We ran DFT (PBEsol) on PbGe3 [Cm] and found that its electronic density of states near the Fermi level (within about 0.4 eV) is 0.157 states/eV per atom, its Voigt–Reuss–Hill shear modulus is 22.90 GPa, its VRH Young's modulus is 59.26 GPa, its ν_VRH is 0.294, its longitudinal sound velocity vl (polycrystalline) is 3.534 km/s and its transverse sound velocity vt of the polycrystalline aggregate is 1.909 km/s. We ran DFT-LDA on LiSi2N3 [Cmc21] (+2.25% shear strain between [100] and [001]) and found that its lowest optical phonon frequency at Γ (imaginary shown as negative) is 256.0 cm^-1, its one-third of the trace of the high-frequency dielectric tensor is 4.300 and its long-wavelength refractive index n∞ averaged over polarisation directions is 2.074. When MgZrAgTl [F-43m] is calculated with DFT (PBE), the C44 is 39.53 GPa, the ν_VRH is 0.336, the longitudinal sound velocity vl (polycrystalline) is 3.715 km/s, the transverse sound velocity vt of the polycrystalline aggregate is 1.846 km/s and the Debye temperature from elastic constants is 222.9 K. When InAlPAs [P3m1] (-2.4% biaxial strain in the (0001) plane) is calculated with GFN1-xTB (tight binding), the energy difference ΔE with respect to the unstrained lattice is 10.75 meV/atom and the average of the two in-plane principal stresses (tension taken as positive) is -3.158 GPa. We ran r²SCAN+D3(BJ) on W4S5Se3 [Pm] and found that its hole effective mass (harmonic mean over directions) is 0.722 m0. We ran LDA+SOC on ZrI4 [P-43m] (+2% biaxial strain in the (001) plane) and found that its calculated lowest direct band-gap energy E_dir is 2.374 eV. When BaSrZr2O6 [P4/mmm] is calculated with PET-OMat-S+D3(BJ) (machine-learned potential), the volume per atom is 15 A^3/atom. We ran DFT (PBEsol) on Zn2STe [R3m] (-0.8% biaxial strain in the (0001) plane) and found that its energy difference ΔE with respect to the unstrained lattice is 1.262 meV/atom and its average of the two in-plane principal stresses (tension taken as positive) is -0.972 GPa. When Sr3Ti2SnO9 [P4/mmm] is calculated with SevenNet-l3i5 (machine-learned potential), the volume per atom is 13 A^3/atom. When Cd2SeS [Pmn21] (+1.5% biaxial strain in the (001) plane) is calculated with DFT (PBE) (remark: without LO-TO splitting), the highest-frequency Γ mode without LO–TO splitting is 260 cm^-1. When BaIn2SbP [P63mc] is calculated with DFT (PBE) (remark: doubtful), the ν_VRH is 0.244, the transverse sound velocity vt of the polycrystalline aggregate is 2.097 km/s and the Debye temperature from elastic constants is 215.8 K. We ran PET-OMat-S (machine-learned potential) on Pt6ZnSn [P4/mmm] (-1.2% uniaxial strain along [001]) and found that its energy difference ΔE with respect to the unstrained lattice is 0.679 meV/atom and its σ_uniaxial (tensile > 0) is -1.113 GPa. When CdGaAlSe4 [I-4] is calculated with DFT (r2SCAN), the effective mass of electrons is 0.19 m0. We ran DFT-LDA on dhcp Pd [P63/mmc] and found that its electronic density of states near the Fermi level (within about 0.2 eV) is 2.124 states/eV per atom. We ran DFT (r2SCAN) on Sr2NiTeO6 [I4/m] (-1% uniaxial strain along [001]) (remark: not the ground state) and found that its total magnetic moment per atom is 0.2 μB per atom. When In9Al2GaTe3Se9 [P31m] (-1% biaxial strain in the (0001) plane) is calculated with MACE-MPA-0+D3(BJ) (machine-learned potential), the volume per atom is 30 A^3/atom. We ran revPBE on beta-CuCl (+1.6% uniaxial strain along [1-100], other dimensions held) and found that its lowest optical phonon frequency at Γ (imaginary shown as negative) is 25.61 cm^-1. When SrMgHfTiO6 [Pmm2] is calculated with DFT (PBEsol), the volume per atom is 13 A^3/atom. When ZrFeP [P-62m] is calculated with DFT (PBE), the total magnetic moment per atom is 0.4 μB per atom. We ran DFT (PBEsol) on Cu3Sn [P-6m2] and found that its E_form is 0.3 eV/atom. As measured, Cu3Sn (ε) has a formation enthalpy of -33 kJ/mol, or -0.085 eV/atom (298 K). We ran WC on sperrylite (PtAs2) (remark: without LO-TO splitting) and found that its highest-frequency Γ mode without LO–TO splitting is 285 cm^-1. When TeSe3 [P4/mmm] (+1.6% uniaxial strain along [001], other dimensions held) is calculated with PET-OMAD-S (machine-learned potential), the lowest optical phonon frequency at Γ (imaginary shown as negative) is 60.69 cm^-1. When HgMnSe2 [P3m1] is calculated with DFT (PBEsol), the total magnetic moment per atom is 1.2 μB per atom. We ran HSE06@PBE on a sheet of Ge2SSe and found that its EA is 3.0 eV.